First-principles data

baddeleyite-type hafnia, Ti_Hf-N_i pair by HSE (remark: Ti_Hf–N_i(+5) may not be converged; Ti_Hf–N_i can rearrange into a lower defect; shallow levels aren't counted) => maximum stable defect charge q 5 e